- Zn4MgSe5 in #160: GGA-PBE directional harmonic mean hole mass ⟨1/mh*⟩⁻¹ 0.266 m₀
- CdHgZnTe3 in Imm2: PW91 directional harmonic mean hole mass ⟨1/mh*⟩⁻¹ 0.094 m₀
- SnZn2GeO6 in #146: GGA-PBEsol directional harmonic mean hole mass ⟨1/mh*⟩⁻¹ 2.615 m₀
- AuLi7O4 in R-3m: GGA-PBE directional harmonic mean hole mass ⟨1/mh*⟩⁻¹ 2.215 m₀
- Ge3Si2 in #160, (0001) in-plane biaxial strain of -2.4%, no out-of-plane cell relaxation: GGA-PBE (remark: doubtful: the gap is so narrow that the bands may be inverted) directional harmonic mean hole mass ⟨1/mh*⟩⁻¹ 0.120 m₀
- alpha-rhombohedral B, biaxial ε∥ = -1.6%, (10-10) plane: GGA-PBEsol directional harmonic mean hole mass ⟨1/mh*⟩⁻¹ 0.273 m₀, strain energy 6.806 meV/atom, average in-plane normal stress (+ tensile, − compressive) -9.669 GPa; vs expt.: unstrained B (β-rhombohedral, R-3m): hole mass = 1.8 m_e
- Mo4Se7Te in #6: PBE+SOC directional harmonic mean hole mass ⟨1/mh*⟩⁻¹ 0.929 m₀
- Sn2ZnCdO6 in #146: GGA-PBE directional harmonic mean hole mass ⟨1/mh*⟩⁻¹ 2.541 m₀
- BiLiO2 in #99: r²SCAN directional harmonic mean hole mass ⟨1/mh*⟩⁻¹ 0.750 m₀
- CuCl, two-dimensional (2D) nanosheet: GGA-PBEsol (remark: doubtful) directional harmonic mean hole mass ⟨1/mh*⟩⁻¹ 3.197 m₀
- AlScN2 in #8, biaxial ε∥ = -1.5%, (010) plane: SCAN directional harmonic mean hole mass ⟨1/mh*⟩⁻¹ 2.696 m₀
- InGa2N3 in #146: GGA-PBEsol directional harmonic mean hole mass ⟨1/mh*⟩⁻¹ 0.283 m₀
- SiGe3O8 in #71, (001) in-plane biaxial strain of -3%, no out-of-plane cell relaxation: GLLB-SC directional harmonic mean hole mass ⟨1/mh*⟩⁻¹ 1.881 m₀
- β-NaS in P63/mmc, +3% biaxial strain in the (0001) plane, other dimensions held: GGA-PBE (remark: doubtful) directional harmonic mean hole mass ⟨1/mh*⟩⁻¹ 1.052 m₀
- NbAsO5 in P4/nmm: GGA-PBE (remark: doubtful) directional harmonic mean hole mass ⟨1/mh*⟩⁻¹ 2.071 m₀
- ZnMgO2 in #8, +1.5% [001] uniaxial strain: r²SCAN directional harmonic mean hole mass ⟨1/mh*⟩⁻¹ 0.979 m₀
- rutile TiO2, biaxial ε∥ = -0.75%, (001) plane: GGA-PBE directional harmonic mean hole mass ⟨1/mh*⟩⁻¹ 2.319 m₀, strain energy 1.263 meV/atom, average in-plane normal stress (+ tensile, − compressive) -2.563 GPa; vs expt.: unstrained TiO2 (anatase, I41/amd): hole mass = 0.8 m_e
- BiS2 in #12: SCAN directional harmonic mean hole mass ⟨1/mh*⟩⁻¹ 0.312 m₀
- wurtzite MgO in P63mc: GGA-PBEsol directional harmonic mean hole mass ⟨1/mh*⟩⁻¹ 0.974 m₀
- Bi2ScSbTe6 in #160, biaxial ε∥ = +2.4%, (0001) plane: LDA directional harmonic mean hole mass ⟨1/mh*⟩⁻¹ 0.123 m₀
- InLiO2 in #65: GGA-PBEsol directional harmonic mean hole mass ⟨1/mh*⟩⁻¹ 0.971 m₀
- Ti2ZrHfO8 in #6, -2% [001] uniaxial strain: RPBE (remark: doubtful) directional harmonic mean hole mass ⟨1/mh*⟩⁻¹ 2.622 m₀
- SnHfPb2O6 in #25, fixed Pb2TiSnO6 cell: GGA-PBEsol directional harmonic mean hole mass ⟨1/mh*⟩⁻¹ 0.543 m₀
- GeSiS4 in I-4: GLLB-SC (remark: doubtful) directional harmonic mean hole mass ⟨1/mh*⟩⁻¹ 0.704 m₀